{"formula": "Zr substitution for Hf at the (101) twin boundary in m-HfO2", "case": "substituting on the most compressed Hf site, charge 0, one solute atom per 0.82 nm²", "xc": "r2SCAN", "remark": "not checked against measurements", "solute segregation energy, referenced to a substitutional site in bulk HfO2 (negative values favour segregation) [eV]": 0.00}
{"formula": "AlN (aluminum nitride)", "sg": "P63mc", "case": "Ca_Al at an (a+c)-type threading mixed dislocation, Burgers vector b = 1/3⟨11-23⟩, ξ ∥ [0001], glide plane (1-100), most stable core structure found, defect spacing of 10.0 Å along the dislocation line", "xc": "HSE06 on r²SCAN geometries", "remark": "not checked against measurements", "stable q (core site, E_F − E_V = E_g/2) [e]": -1, "lowest-formation-energy charge state in the bulk crystal, E_F at midgap [e]": -1, "+1/0 charge-state transition energy at the dislocation core, referenced to the bulk valence band edge [eV]": 1.63, "0/-1 charge-state transition energy at the dislocation core, referenced to the bulk valence band edge [eV]": 1.84, "Fermi level above the bulk VBM at which the defect in the bulk changes between charge states +1 and 0 [eV]": 0.37, "Fermi level above the bulk VBM at which the defect in the bulk changes between charge states 0 and -1 [eV]": 0.99}
{"formula": "Ir at the bcc Mo Σ17 (530)[001] symmetric tilt grain boundary", "case": "Mo substitutional site, 2.6 Å off the boundary plane, 1 solute/0.87 nm²", "xc": "r2SCAN", "remark": "this method missed its lab check", "E_seg vs. substitutional solute in bulk Mo (E_seg < 0: segregation favored) [eV]": -0.49}
{"formula": "the gas-phase oxidative addition IrH(CO)3 + CH3CH2I → IrH(C2H5)I(CO)3", "xc": "PW6B95-D3(BJ)//ωB97X-D3(BJ)", "remark": "the same calculation in ωB97M-V missed its lab check on transition metals' reaction enthalpies", "H(products) − H(reactants) at 298 K [kJ/mol]": -99.9}
{"formula": "hydroxylated hexagonal La2O3(0001), with 10.0 OH per nm²", "case": "reaction O-AlMe(OiPr)* + H2O → O-Al(OH)(OiPr)* + CH4 (co-reactant's ligand exchange; following O-H* + AlMe2(OiPr) → O-AlMe(OiPr)* + CH4; the grafted Al is bonded to one O and one OH of the surface), 1.20 nm² cell", "xc": "ωB97M-V//r²SCAN+rVV10", "remark": "not checked against measurements", "adsorption energy before reaction, E(adsorbed) − E(separated) [eV]": -0.70, "reaction energy ΔE, separated reactants → separated products [eV]": -1.55, "ΔE_rxn from the separated reactants to the adsorbed products, prior to desorption [eV]": -1.75, "E_des of the gaseous product [eV]": 0.20}
{"formula": "hydrogen-passivated germanium (001) surface with 2×1 periodicity", "case": "reaction Ga(CH3)3(g) + H* → Ga(CH3)2* + CH4(g) (exchange with a surface group; the two bonds swap partners) at a surface Ge atom, 2.56 nm² supercell", "xc": "HSE06-D3(BJ)//r²SCAN+rVV10", "remark": "not checked against measurements", "E_a (relative to the adsorbed state) [eV]": 0.90, "E_TS relative to separated reactants [eV]": 0.32, "backward barrier from the adsorbed products [eV]": 1.80, "overall activation energy, largest rise from any state to a later one, with desorption included [eV]": 0.90}
{"formula": "SiCl4* → SiCl3* + Cl* on Ni/Si-terminated NiSi(111) with 1.9 Me-amd per nm²", "case": "1.54 nm² cell, Me-amd: N,N'-dimethylacetamidinate", "xc": "harmonic transition-state theory on rev-vdW-DF2", "remark": "this method missed its lab check on clean surfaces' barriers; the search may have missed a lower arrangement of the layer; the saddle is mainly another motion than the bond's breaking; may be too fast, as any rise to the separated fragments isn't counted", "log10 of the rate constant of the forward reaction in s⁻¹ at 200 °C": 6.1, "log10 of the rate constant of the forward reaction in s⁻¹ at 300 °C": 7.2, "log10 of the rate constant of the forward reaction in s⁻¹ at 400 °C": 8.0, "log10 of the reactive sticking coefficient at 300 °C, neglecting site blocking by the layer": -4.3}
{"formula": "reaction I2* → 2 I* on Al-terminated Ni2Al3(10-11)", "xc": "RPBE//rev-vdW-DF2", "remark": "no saddle, as the path falls straight to the products; a reactant or product has no intact minimum", "highest energy on the proposed pathway, relative to the vapour-phase reactant [eV]": -1.29}
{"formula": "YAG garnet", "case": "Li_Y", "xc": "HSE06", "distance between Li and its nearest neighbor O in the -1 charge state [Å]": 1.99, "Δr(Li) from the lattice site, q = -1 [Å]": 0.68, "distance between Li and its nearest neighbor O in the -2 charge state [Å]": 2.32, "Δr(Li) from the lattice site, q = -2 [Å]": 0.03}
{"formula": "isolated nickel adatom on the (100) surface of copper subjected to 3% tensile biaxial strain", "xc": "transition-state theory on PBEsol with r²SCAN+rVV10's prefactor", "remark": "not checked against measurements", "Γ_hop per path in the easiest direction at 25 °C [s⁻¹]": 0.00047, "Γ_hop per path in the easiest direction at 100 °C [s⁻¹]": 0.76, "Γ_hop per path in the easiest direction at 250 °C [s⁻¹]": 3500, "Γ_hop per path in the easiest direction at 400 °C [s⁻¹]": 370000}
{"formula": "reaction of the F⁻ anion with Sn(OH)3–OSn(OH)3 (model compound for SnO2) that cleaves the Sn–O linkage in water", "case": "3 additional explicit water molecules, 1 M etchant, pathway in which the metal first binds the incoming group", "xc": "r²SCAN-D4/SMD//B3LYP-D4", "remark": "this method missed its lab check; the metal has fewer neighbors than in many solids, so may react far more easily than its film; the metal may hold too few waters; ωB97M-V's barriers on metals are below measured ones; forms with a further bridge, which can be much lower, were left out", "activation free energy at 25 °C (largest rise from the reactants or any earlier minimum) [kJ/mol]": 48.7, "decadic logarithm of the Eyring–Polanyi rate per bond in s⁻¹ at 25 °C with etchant at 1 mol dm⁻³": 4.3}
{"formula": "the aqueous equilibrium [Ag(C3H4N2)(H2O)3]⁺ + C3H4N2 ⇌ [Ag(C3H4N2)2]⁺ + 3 H2O", "case": "ligand, in any protonation state: pyrazole", "xc": "DLPNO-CCSD(T)/CBS//B3LYP-D4 plus ωB97M-V/SMD solvation with no outer waters", "remark": "the same calculation in ωB97M-V/SMD missed its lab check; the method's mean absolute error on like measurements is 9.5 log units", "log10 of the stability constant at 25 °C": 8.0}
{"formula": "HCl-modified (0.9 nm⁻²) reconstructed a-Al2O3 surface with OH", "case": "recoil ejection of Cl from the surface, chlorine at a depth of 0.34 Å from the slab's highest atom, attached through 1 Cl–Al bond, recoiling perpendicularly outward, 0 K, 1.11 nm² cell", "xc": "RPBE on r²SCAN geometries", "remark": "not checked against measurements; a learned potential made the glass", "ΔE for removal of neutral Cl to infinity (all atoms frozen) [eV]": 5.12}
{"formula": "antipolar orthorhombic Pbca HfO2 with cation fractions of 3.12% barium and 3.12% tungsten", "case": "fully relaxed, single Hf30BaWO64 SQS", "xc": "r²SCAN+rVV10", "effective coordination number of Ba": 7.0, "average first-shell bond length of Ba [Å]": 2.496, "effective coordination number of Hf": 6.7, "average first-shell bond length of Hf [Å]": 2.134, "effective coordination number of W": 6.5, "average first-shell bond length of W [Å]": 1.979}
{"formula": "a shorted capacitor of tetragonal (P4mm) PbZr0.5Ti0.5O3 (001) between Ir-ended IrAl(001) electrodes", "case": "17 cation planes thick, ending in (Zr,Ti)O2, ordered alloy, CsCl-type IrAl strained to fit the film, abrupt single-domain model, at the interface that the polarization points toward", "xc": "r²SCAN+rVV10", "remark": "not checked against measurements; the electrode is strained by up to 5.7%", "density of atomic contacts across the interface between film-side Ti and electrode-side Al [per nm²]": 3.1, "minimum Ti(film)–Al(electrode) interatomic distance d_min [Å]": 3.37, "average Ti(film)–Al(electrode) contact distance [Å]": 3.37}
{"formula": "amorphous InGaZnO4", "case": "O atom (bonded to 2 Ga and 1 Zn; 3.20 Å from the defect) at an O vacancy with one H 2.2 Å away (charge -1; as H on metal; the missing O was bonded to 1 Ga and 2 Zn; the metals nearest to the vacant site are Zn at 1.6 Å, Ga at 1.7 Å, Zn at 1.7 Å, Zn at 2.7 Å and Zn at 3.3 Å)", "xc": "HSE06 on r²SCAN geometries", "remark": "such values missed their lab check; a learned potential made the glass; it may ionize in a larger cell; metals trap two of the electrons, and in HSE06 such forms are almost never as stable as charge +1", "¹⁷O C_Q [MHz]": 5.23}